PBEsol ΔSCF on r2SCAN+rVV10 geometries predicts that a surface Hf atom (bonded to 5 O, and to S of the adsorbate; 1.7 Å below the adsorbate-free surface's top heavy atom) beside reacted H2S (split into SH (on Hf) and H (on O)) on bare amorphous HfO2 (coverage 0.84 per nm²) (remark: its lab check passed, but had no case like this; one small patch, and a learned potential made the glass; other products may be lower; less sure for a transition metal in a compound) has a Hf 4f7/2 binding energy shift relative to the substrate peak of 0.01 eV.